Calculated properties

monoclinic HfO2 (space group P21/c), Mg on Hf's site next to Si on Hf's site, charge -2, C1 symmetry / r2SCAN / mean separation of the defect's silicon atom from 4 neighbouring oxygen atoms 1.667 Å / net μ_spin 0 μB